First-principles data

Formula  Symmetry  Case  Method  Remark  Highest stable charge [e]  Lowest stable charge [e]
GaAl₃P₄  P-43m  Feᵢ defect, ordered alloy  hybrid DFT (HSE06)  a lower state may be missing; this method missed its lab check  2  0.00